Calculated properties

formula	symmetry	theory	minimum distance from Zr to its nearest neighbors [Å]	distance from Zr to its farthest first-shell neighbor [Å]
Zr3CN2	C2/m	PBE	2.286	2.347
ZrTi3O8	Pm	PBEsol	1.930	2.138
LuZr	Cm	PBEsol	3.129	3.380
HfZrSi2	P21/m	PBE	2.727	2.913